compound  space group  system  experiment  functional  result
orthorhombic YSc₂O₄  Cmcm, orthorhombic  -  -  PBE  D_calc 4.78 g cm⁻³; energy relative to competing phases 40 meV atom⁻¹; cohesive energy 6.91 eV/atom; density of states at the Fermi level 0.16 per eV per atom
rhombohedral NbNBr  R-3m, rhombohedral  -  -  r²SCAN+rVV10  D_calc 5.93 g cm⁻³; cohesive energy 5.53 eV/atom; density of states at the Fermi level 0.278 per eV per atom
Ba2Mg12Ru3Sn2  R-3m  -  -  r2SCAN  D_calc 4.31 g cm⁻³; cohesive energy 2.75 eV/atom; density of states at the Fermi level 0.37 per eV per atom
Ni3Pt3Ge2Si  P-62m  -  -  r2SCAN  D_calc 13.03 g cm⁻³; energy relative to competing phases 14 meV atom⁻¹; cohesive energy 5.28 eV/atom; density of states at the Fermi level 0.26 per eV per atom
tetragonal CrMn₃N  P4/mmm, tetragonal  -  -  PBE  D_calc 7.15 g cm⁻³; energy relative to competing phases 34 meV atom⁻¹; cohesive energy 4.40 eV/atom; density of states at the Fermi level 0.76 per eV per atom
Tl2PtBr4  P4/mmm  -  -  r²SCAN+rVV10  D_calc 6.60 g cm⁻³; energy relative to competing phases 51 meV atom⁻¹; cohesive energy 3.06 eV/atom
monoclinic Li₂Fe₅O₈  C2/m, monoclinic  -  -  r2SCAN  D_calc 4.69 g cm⁻³; cohesive energy 4.98 eV/atom; density of states at the Fermi level 0.23 per eV per atom
YPt5  P63mc  -  -  r2SCAN  D_calc 16.79 g cm⁻³; cohesive energy 6.09 eV/atom; density of states at the Fermi level 0.944 per eV per atom
monoclinic iron(II) fluoride  C2/m, monoclinic  -  FeF2 (P42/mnm): cohesive energy = 4.29 eV per atom (heats of formation); FeF2 (rutile, P42/mnm): density = 4.28 g/cm³  r2SCAN  D_calc 4.46 g cm⁻³; energy relative to competing phases 40 meV atom⁻¹; cohesive energy 4.47 eV/atom
rock-salt hafnium carbide  Fm-3m, cubic  treated as non-magnetic  HfC (B1, Fm-3m): cohesive energy = 1510 kJ/mol; HfC (NaCl type, Fm-3m): density = 12.6 g/cm³  r2SCAN  D_calc 12.66 g cm⁻³; cohesive energy 8.07 eV/atom; density of states at the Fermi level 0.115 per eV per atom
trigonal Bi₂CdO₆  P-31m, trigonal  -  -  r²SCAN+rVV10  D_calc 7.94 g cm⁻³; cohesive energy 3.51 eV/atom
Sc2Hf2ZrPt5  Cmcm  -  -  r2SCAN  D_calc 13.42 g cm⁻³; cohesive energy 6.73 eV/atom; density of states at the Fermi level 0.596 per eV per atom
rhombohedral Mg₂Ru₄SnSb  R-3m, rhombohedral  -  -  r2SCAN  D_calc 9.34 g cm⁻³; cohesive energy 4.48 eV/atom; density of states at the Fermi level 0.82 per eV per atom
rhombohedral nickel diphosphide  R-3, rhombohedral  -  NiP2 (phase not stated): density = 4.7 g/cm³ (synthesised at 65 kbar)  r2SCAN  D_calc 4.16 g cm⁻³; energy relative to competing phases 280 meV atom⁻¹; cohesive energy 3.96 eV/atom
tetragonal Rb₂CuPdCl₅  P4/mmm, tetragonal  -  -  r2SCAN  D_calc 3.73 g cm⁻³; energy relative to competing phases 11 meV atom⁻¹; cohesive energy 3.17 eV/atom
rhombohedral BaRh₂Pb  R-3m, rhombohedral  -  -  r2SCAN  D_calc 10.25 g cm⁻³; cohesive energy 4.24 eV/atom; density of states at the Fermi level 0.54 per eV per atom
trigonal LiCoWCl₆  P321, trigonal  -  -  r²SCAN+U+rVV10  D_calc 4.09 g cm⁻³; energy relative to competing phases 44 meV atom⁻¹
monoclinic AgAuBr₃Cl  Cc, monoclinic  -  -  r²SCAN+rVV10  D_calc 6.25 g cm⁻³; energy relative to competing phases 41 meV atom⁻¹; cohesive energy 2.45 eV/atom
trigonal La₉Co  P-3m1, trigonal  -  -  r2SCAN  D_calc 5.95 g cm⁻³; cohesive energy 4.03 eV/atom; density of states at the Fermi level 0.87 per eV per atom
TeO2  P3121  -  TeO2 (P41212): cohesive energy = 3.57 eV per atom (heats of formation); TeO2 (paratellurite, P41212): density = 5.99 g/cm³ (298 K)  r2SCAN  D_calc 5.60 g cm⁻³; energy relative to competing phases -61 meV atom⁻¹; cohesive energy 3.71 eV/atom
GdRhIrSi2  P4/nmm  -  -  r2SCAN  D_calc 10.23 g cm⁻³; energy relative to competing phases 6 meV atom⁻¹; cohesive energy 6.35 eV/atom; density of states at the Fermi level 0.25 per eV per atom
rock-salt tin selenide  -  -  SnSe (Pnma): cohesive energy = 619 kJ/mol (heats of formation); SnSe (orthorhombic, Pnma): density = 6.179 g/cm³ (300 K)  PBE  D_calc 5.90 g cm⁻³; energy relative to competing phases -122 meV atom⁻¹; cohesive energy 3.33 eV/atom; density of states at the Fermi level 0.01 per eV per atom
orthorhombic SrNi₂Si  Pmmn, orthorhombic  -  -  r2SCAN  D_calc 5.28 g cm⁻³; energy relative to competing phases -51 meV atom⁻¹; cohesive energy 4.45 eV/atom; density of states at the Fermi level 0.33 per eV per atom
tetragonal Cr₃GeN  P-42₁m, tetragonal  -  -  PBE  D_calc 7.10 g cm⁻³; energy relative to competing phases 10 meV atom⁻¹; cohesive energy 4.53 eV/atom; density of states at the Fermi level 0.67 per eV per atom